Relaxed structures from a DFT study of CH3N(CH3)CH2CH2N(CH2)CH2 adsorbed on Co/Si-terminated CoSi2(110)

They can include metastable forms and reference structures, such as a clean host or a free molecule. Learned potentials proposed many of the starting structures, and made any amorphous part.

A slab (C6Co30H14N2Si60), relaxed in rev-vdW-DF2 with the first 54 atoms held:
112
Lattice="11.3475 0 0 -3.7825 10.6985 0 0 0 25" pbc="T T F"
Co 0 0 6
Si 6.935 0.446 6
Si 9.456 1.337 6
Co 5.043 1.783 6
Si 0.63 2.229 6
Si 3.152 3.12 6
Co -1.261 3.566 6
Si 5.674 4.012 6
Si 8.195 4.904 6
Co 3.783 5.349 6
Si -0.63 5.795 6
Si 1.891 6.687 6
Co -2.522 7.132 6
Si 4.413 7.578 6
Si 6.935 8.47 6
Co 2.522 8.915 6
Si -1.891 9.361 6
Si 0.63 10.253 6
Si 1.261 0.446 7.891
Co 8.195 0.892 7.891
Si 3.783 1.337 7.891
Si 6.304 2.229 7.891
Co 1.891 2.675 7.891
Si 8.826 3.12 7.891
Si 0 4.012 7.891
Co 6.935 4.458 7.891
Si 2.522 4.904 7.891
Si 5.043 5.795 7.891
Co 0.63 6.241 7.891
Si 7.565 6.687 7.891
Si -1.261 7.578 7.891
Co 5.674 8.024 7.891
Si 1.261 8.47 7.891
Si 3.782 9.361 7.891
Co -0.63 9.807 7.891
Si 6.304 10.253 7.891
Co 0 0 9.783
Si 6.935 0.446 9.783
Si 9.456 1.337 9.783
Co 5.043 1.783 9.783
Si 0.63 2.229 9.783
Si 3.152 3.12 9.783
Co -1.261 3.566 9.783
Si 5.674 4.012 9.783
Si 8.195 4.904 9.783
Co 3.783 5.349 9.783
Si -0.63 5.795 9.783
Si 1.891 6.687 9.783
Co -2.522 7.132 9.783
Si 4.413 7.578 9.783
Si 6.935 8.47 9.783
Co 2.522 8.915 9.783
Si -1.891 9.361 9.783
Si 0.63 10.253 9.783
Co 8.134 0.85 11.611
Co 1.924 2.684 11.604
Co 6.956 4.428 11.6
Si 7.523 6.67 11.618
Si 1.254 0.482 11.7
Si 3.83 1.397 11.746
Si 8.829 3.055 11.674
Si 0.002 3.966 11.698
Si 2.551 4.896 11.671
Si 5.049 5.789 11.671
Co 0.614 6.226 11.662
Si -1.27 7.582 11.702
Co 5.668 8.028 11.66
Si 1.246 8.448 11.681
Si 3.722 9.319 11.73
Si 6.263 10.257 11.658
Si 6.266 2.213 11.754
Co -0.605 9.843 11.794
Co 11.208 0.172 13.506
Si 5.762 4.121 13.493
Si 8.253 4.776 13.538
Si -0.712 5.661 13.517
Si 1.929 6.581 13.468
Co 8.713 7.026 13.453
Si 4.382 7.586 13.521
Si -2.074 9.319 13.485
Si 6.927 0.389 13.552
Si 9.184 1.225 13.643
Si 0.826 2.272 13.609
Si 3.117 3.11 13.553
Co 10.112 3.338 13.553
Co 3.818 5.333 13.557
Si 6.908 8.566 13.59
Si 0.674 10.416 13.562
Co 2.363 8.828 13.671
Co 5.114 1.904 13.758
C 1.09 8.735 15.269
C -1.354 9.388 15.283
N 0.06 9.867 15.32
H 0.524 7.802 15.395
H -1.422 8.404 15.776
H -1.982 10.092 15.848
H 7.534 1.972 15.908
N 5.415 2.1 16.015
H 6.886 3.629 15.956
H 1.78 8.845 16.12
H 4.607 4.037 16.227
H 6.158 0.156 16.271
C 6.765 2.615 16.354
H 3.412 2.747 16.41
C 3.996 0.059 16.504
H 3.18 0.792 16.451
C 4.446 3.031 16.638
C 5.328 0.767 16.661
H 0.036 10.121 17.388
H 6.89 2.637 17.454
H 5.509 0.901 17.748
H 4.596 3.058 17.735

A slab (C6Co30H14N2Si60), relaxed in rev-vdW-DF2 with the first 54 atoms held:
112
Lattice="11.3475 0 0 -3.7825 10.6985 0 0 0 25" pbc="T T F"
Co 0 0 6
Si 6.935 0.446 6
Si 9.456 1.337 6
Co 5.043 1.783 6
Si 0.63 2.229 6
Si 3.152 3.12 6
Co -1.261 3.566 6
Si 5.674 4.012 6
Si 8.195 4.904 6
Co 3.783 5.349 6
Si -0.63 5.795 6
Si 1.891 6.687 6
Co -2.522 7.132 6
Si 4.413 7.578 6
Si 6.935 8.47 6
Co 2.522 8.915 6
Si -1.891 9.361 6
Si 0.63 10.253 6
Si 1.261 0.446 7.891
Co 8.195 0.892 7.891
Si 3.783 1.337 7.891
Si 6.304 2.229 7.891
Co 1.891 2.675 7.891
Si 8.826 3.12 7.891
Si 0 4.012 7.891
Co 6.935 4.458 7.891
Si 2.522 4.904 7.891
Si 5.043 5.795 7.891
Co 0.63 6.241 7.891
Si 7.565 6.687 7.891
Si -1.261 7.578 7.891
Co 5.674 8.024 7.891
Si 1.261 8.47 7.891
Si 3.782 9.361 7.891
Co -0.63 9.807 7.891
Si 6.304 10.253 7.891
Co 0 0 9.783
Si 6.935 0.446 9.783
Si 9.456 1.337 9.783
Co 5.043 1.783 9.783
Si 0.63 2.229 9.783
Si 3.152 3.12 9.783
Co -1.261 3.566 9.783
Si 5.674 4.012 9.783
Si 8.195 4.904 9.783
Co 3.783 5.349 9.783
Si -0.63 5.795 9.783
Si 1.891 6.687 9.783
Co -2.522 7.132 9.783
Si 4.413 7.578 9.783
Si 6.935 8.47 9.783
Co 2.522 8.915 9.783
Si -1.891 9.361 9.783
Si 0.63 10.253 9.783
Si 1.268 0.407 11.648
Co 8.226 0.914 11.602
Co 6.993 4.458 11.633
Si 5.1 5.783 11.63
Co 5.635 8.011 11.599
Co -0.64 9.795 11.596
Si 3.818 1.303 11.69
Si 6.34 2.23 11.675
Co 1.913 2.675 11.702
Si 8.891 3.129 11.729
Si 0.024 4.021 11.662
Si 2.519 4.927 11.71
Si -1.347 7.611 11.742
Si 1.261 8.5 11.717
Si 3.795 9.398 11.664
Si 6.301 10.243 11.667
Co 0.586 6.267 11.803
Si 7.574 6.711 11.756
Si 0.592 2.074 13.416
Si 3.373 3.114 13.459
Co 3.926 5.361 13.466
Si -0.837 5.878 13.517
Si 6.706 8.462 13.524
Co 2.531 9.178 13.52
Si -1.816 9.4 13.539
Co 7.575 10.61 13.524
Si 9.491 1.337 13.554
Co 5.168 1.632 13.55
Co -1.104 3.579 13.634
Si 5.775 3.929 13.589
Si 8.188 4.867 13.575
Si 2.032 6.796 13.552
Si 4.36 7.688 13.623
Si 0.467 10.202 13.602
Si 7.219 0.586 13.657
Co 8.667 7.249 13.761
H 1.291 4.21 14.744
C 0.223 4.293 15.005
N -0.011 5.784 15.251
C 1.242 6.574 15.332
H 1.01 7.58 15.714
H 0.065 3.759 15.958
H 1.945 6.08 16.027
N 8.493 7.463 16.046
H 6.518 6.734 16.145
H 7.045 9.02 16.113
H -2.609 9.575 16.169
H 7.744 5.467 16.252
H -0.876 8.078 16.338
H -1.647 5.122 16.361
C -0.885 5.909 16.45
C 8.043 8.797 16.513
C 7.503 6.489 16.565
C -1.529 7.26 16.682
H -0.249 5.655 17.316
H 8 8.806 17.619
H 7.459 6.542 17.672
H -1.653 7.383 17.778

A slab (C6Co30H14N2Si60), relaxed in rev-vdW-DF2 with the first 54 atoms held:
112
Lattice="11.3475 0 0 -3.7825 10.6985 0 0 0 25" pbc="T T F"
Co 0 0 6
Si 6.935 0.446 6
Si 9.456 1.337 6
Co 5.043 1.783 6
Si 0.63 2.229 6
Si 3.152 3.12 6
Co -1.261 3.566 6
Si 5.674 4.012 6
Si 8.195 4.904 6
Co 3.783 5.349 6
Si -0.63 5.795 6
Si 1.891 6.687 6
Co -2.522 7.132 6
Si 4.413 7.578 6
Si 6.935 8.47 6
Co 2.522 8.915 6
Si -1.891 9.361 6
Si 0.63 10.253 6
Si 1.261 0.446 7.891
Co 8.195 0.892 7.891
Si 3.783 1.337 7.891
Si 6.304 2.229 7.891
Co 1.891 2.675 7.891
Si 8.826 3.12 7.891
Si 0 4.012 7.891
Co 6.935 4.458 7.891
Si 2.522 4.904 7.891
Si 5.043 5.795 7.891
Co 0.63 6.241 7.891
Si 7.565 6.687 7.891
Si -1.261 7.578 7.891
Co 5.674 8.024 7.891
Si 1.261 8.47 7.891
Si 3.782 9.361 7.891
Co -0.63 9.807 7.891
Si 6.304 10.253 7.891
Co 0 0 9.783
Si 6.935 0.446 9.783
Si 9.456 1.337 9.783
Co 5.043 1.783 9.783
Si 0.63 2.229 9.783
Si 3.152 3.12 9.783
Co -1.261 3.566 9.783
Si 5.674 4.012 9.783
Si 8.195 4.904 9.783
Co 3.783 5.349 9.783
Si -0.63 5.795 9.783
Si 1.891 6.687 9.783
Co -2.522 7.132 9.783
Si 4.413 7.578 9.783
Si 6.935 8.47 9.783
Co 2.522 8.915 9.783
Si -1.891 9.361 9.783
Si 0.63 10.253 9.783
Co 8.218 0.87 11.614
Co 1.89 2.631 11.633
Si 8.817 3.086 11.641
Co 5.63 8.034 11.58
Co -0.622 9.848 11.585
Si 3.819 1.352 11.713
Si 6.324 2.214 11.685
Si 0.032 3.986 11.654
Si 2.512 4.871 11.674
Si 5.021 5.809 11.691
Co 0.597 6.25 11.747
Si 7.558 6.732 11.703
Si -1.283 7.625 11.702
Si 1.258 8.508 11.691
Si 3.757 9.362 11.702
Si 6.346 10.252 11.739
Si 1.214 0.414 11.756
Co 6.965 4.488 11.764
Co 10.09 3.505 13.441
Si 1.994 6.745 13.445
Si 9.485 1.286 13.539
Si 5.582 3.958 13.463
Si -0.738 5.772 13.548
Si 6.7 8.436 13.506
Si -1.694 9.505 13.547
Si 7.029 0.496 13.562
Co 5.079 1.756 13.578
Si 0.628 2.163 13.573
Si 3.11 3.083 13.555
Si 8.276 4.982 13.617
Co 3.758 5.325 13.552
Co -2.623 7.443 13.556
Si 4.419 7.578 13.586
Co 2.527 8.958 13.569
Si 0.606 10.23 13.58
Co 7.606 10.511 13.764
C -0.903 6.442 15.374
C 8.09 5.707 15.456
N -2.333 6.886 15.452
H -0.263 7.327 15.508
H 7.061 6.058 15.624
H 6.732 8.174 16.116
N 7.6 10.1 16.119
H -0.67 5.699 16.163
H 5.48 10.189 16.169
H 10.086 1.067 16.29
H 8.369 4.987 16.253
H -1.662 10.502 16.317
H 1.058 1.207 16.457
C 10.125 0.016 16.602
C -2.513 7.833 16.59
H -1.624 8.479 16.592
C 7.562 8.686 16.632
C 1.16 0.147 16.721
H -2.474 7.234 17.521
H 7.273 8.756 17.7
H 6.287 10.662 17.708
H 1.157 0.042 17.825

A slab (C6Co30H14N2Si60), relaxed in rev-vdW-DF2 with the first 54 atoms held:
112
Lattice="11.3475 0 0 -3.7825 10.6985 0 0 0 25" pbc="T T F"
Co 0 0 6
Si 6.935 0.446 6
Si 9.456 1.337 6
Co 5.043 1.783 6
Si 0.63 2.229 6
Si 3.152 3.12 6
Co -1.261 3.566 6
Si 5.674 4.012 6
Si 8.195 4.904 6
Co 3.783 5.349 6
Si -0.63 5.795 6
Si 1.891 6.687 6
Co -2.522 7.132 6
Si 4.413 7.578 6
Si 6.935 8.47 6
Co 2.522 8.915 6
Si -1.891 9.361 6
Si 0.63 10.253 6
Si 1.261 0.446 7.891
Co 8.195 0.892 7.891
Si 3.783 1.337 7.891
Si 6.304 2.229 7.891
Co 1.891 2.675 7.891
Si 8.826 3.12 7.891
Si 0 4.012 7.891
Co 6.935 4.458 7.891
Si 2.522 4.904 7.891
Si 5.043 5.795 7.891
Co 0.63 6.241 7.891
Si 7.565 6.687 7.891
Si -1.261 7.578 7.891
Co 5.674 8.024 7.891
Si 1.261 8.47 7.891
Si 3.782 9.361 7.891
Co -0.63 9.807 7.891
Si 6.304 10.253 7.891
Co 0 0 9.783
Si 6.935 0.446 9.783
Si 9.456 1.337 9.783
Co 5.043 1.783 9.783
Si 0.63 2.229 9.783
Si 3.152 3.12 9.783
Co -1.261 3.566 9.783
Si 5.674 4.012 9.783
Si 8.195 4.904 9.783
Co 3.783 5.349 9.783
Si -0.63 5.795 9.783
Si 1.891 6.687 9.783
Co -2.522 7.132 9.783
Si 4.413 7.578 9.783
Si 6.935 8.47 9.783
Co 2.522 8.915 9.783
Si -1.891 9.361 9.783
Si 0.63 10.253 9.783
Co 8.214 0.875 11.6
Si 8.823 3.096 11.634
Co 6.944 4.481 11.645
Co 5.654 8.057 11.605
Co -0.657 9.792 11.584
Si 1.214 0.427 11.742
Si 3.812 1.3 11.703
Si 6.316 2.221 11.691
Co 1.906 2.644 11.665
Si 0.019 3.993 11.66
Si 2.521 4.891 11.676
Si 5.043 5.819 11.686
Si 7.55 6.728 11.712
Si 1.252 8.506 11.688
Si 3.758 9.369 11.7
Co 0.594 6.25 11.77
Si -1.327 7.559 11.774
Si 6.352 10.277 11.753
Si 2.044 6.759 13.434
Si 9.435 1.327 13.531
Si 0.581 2.24 13.51
Si 3.238 3.115 13.493
Co 10.062 3.552 13.482
Si 8.216 4.909 13.477
Co 3.82 5.347 13.538
Si 6.729 8.504 13.55
Si -1.839 9.418 13.469
Si 7.088 0.502 13.585
Co 5.089 1.695 13.567
Si 5.711 3.959 13.565
Si -0.674 5.755 13.642
Si 4.429 7.637 13.61
Co 2.501 9.005 13.566
Si 0.496 10.189 13.608
Co 8.636 7.233 13.754
Co -3.756 10.646 13.782
C -0.649 6.674 15.403
H 0.078 7.499 15.364
C 8.284 6.336 15.544
N -1.997 7.278 15.582
H 8.587 5.323 15.844
H 7.351 6.647 16.017
H 2.267 0.446 16.069
N -3.556 10.515 16.066
H 7.13 8.538 16.24
H -1.257 9.122 16.194
H 10.127 1.352 16.257
H 1.074 1.735 16.283
H -0.402 6.012 16.256
H 5.683 10.394 16.287
C -2.048 8.431 16.52
C 10.298 0.331 16.619
C 1.313 0.698 16.551
C 7.948 9.146 16.657
H -1.753 8.036 17.51
H 10.337 0.34 17.727
H 1.412 0.621 17.652
H 7.748 9.249 17.741

A slab (C6Co30H14N2Si60), relaxed in rev-vdW-DF2 with the first 54 atoms held:
112
Lattice="11.3475 0 0 -3.7825 10.6985 0 0 0 25" pbc="T T F"
Co 0 0 6
Si 6.935 0.446 6
Si 9.456 1.337 6
Co 5.043 1.783 6
Si 0.63 2.229 6
Si 3.152 3.12 6
Co -1.261 3.566 6
Si 5.674 4.012 6
Si 8.195 4.904 6
Co 3.783 5.349 6
Si -0.63 5.795 6
Si 1.891 6.687 6
Co -2.522 7.132 6
Si 4.413 7.578 6
Si 6.935 8.47 6
Co 2.522 8.915 6
Si -1.891 9.361 6
Si 0.63 10.253 6
Si 1.261 0.446 7.891
Co 8.195 0.892 7.891
Si 3.783 1.337 7.891
Si 6.304 2.229 7.891
Co 1.891 2.675 7.891
Si 8.826 3.12 7.891
Si 0 4.012 7.891
Co 6.935 4.458 7.891
Si 2.522 4.904 7.891
Si 5.043 5.795 7.891
Co 0.63 6.241 7.891
Si 7.565 6.687 7.891
Si -1.261 7.578 7.891
Co 5.674 8.024 7.891
Si 1.261 8.47 7.891
Si 3.782 9.361 7.891
Co -0.63 9.807 7.891
Si 6.304 10.253 7.891
Co 0 0 9.783
Si 6.935 0.446 9.783
Si 9.456 1.337 9.783
Co 5.043 1.783 9.783
Si 0.63 2.229 9.783
Si 3.152 3.12 9.783
Co -1.261 3.566 9.783
Si 5.674 4.012 9.783
Si 8.195 4.904 9.783
Co 3.783 5.349 9.783
Si -0.63 5.795 9.783
Si 1.891 6.687 9.783
Co -2.522 7.132 9.783
Si 4.413 7.578 9.783
Si 6.935 8.47 9.783
Co 2.522 8.915 9.783
Si -1.891 9.361 9.783
Si 0.63 10.253 9.783
Co 0.611 6.224 11.592
Co 5.686 8.039 11.607
Co -0.598 9.782 11.615
Si 1.303 0.423 11.662
Si 3.784 1.306 11.662
Si 8.791 3.101 11.651
Si 0 4.019 11.656
Co 6.889 4.462 11.719
Si 2.508 4.933 11.684
Si 5.034 5.848 11.676
Si 7.565 6.718 11.664
Si -1.261 7.577 11.676
Si 1.267 8.431 11.675
Si 3.791 9.316 11.689
Si 6.3 10.257 11.672
Co 8.115 0.873 11.765
Si 6.239 2.231 11.757
Co 1.944 2.694 11.753
Si 9.54 1.346 13.448
Si 0.524 2.192 13.39
Si 8.328 5.005 13.36
Co 10.078 3.573 13.506
Co 3.701 5.582 13.541
Co -2.505 7.182 13.533
Si 6.936 8.466 13.536
Co 2.592 8.653 13.534
Si -1.803 9.401 13.549
Co -3.745 10.677 13.516
Si 6.826 0.255 13.602
Co 4.905 1.719 13.559
Si 5.55 4.08 13.568
Si -0.623 5.81 13.56
Si 1.642 6.582 13.619
Si 0.666 10.102 13.551
Si 3.198 3.294 13.662
Si 4.66 7.674 13.682
H 7.477 3.094 14.807
C 6.448 3.322 15.13
N 5.779 2.022 15.42
C 6.756 0.891 15.459
H 2.654 0.896 15.766
H 0.83 4.001 15.794
H 6.294 0.056 16.01
H 7.691 1.176 15.973
H 1.069 1.67 15.957
N 2.696 3.015 15.959
H 6.533 3.951 16.035
H 2.213 5.063 16.161
C 2.114 1.699 16.287
C 1.762 4.083 16.369
H 4.388 4.179 16.378
C 4.991 2.101 16.663
C 3.96 3.221 16.715
H 4.523 1.123 16.836
H 2.147 1.53 17.381
H 5.696 2.28 17.501
H 1.542 3.998 17.45
H 3.684 3.347 17.78
